Computed values

* MnFe$_{2}$ in Fmmm: DFT (PBEsol) volume 11 Å3/atom
* Ti$_{3}$GaAl$_{2}$ in C2/m: DFT (PBEsol) volume 16 Å3/atom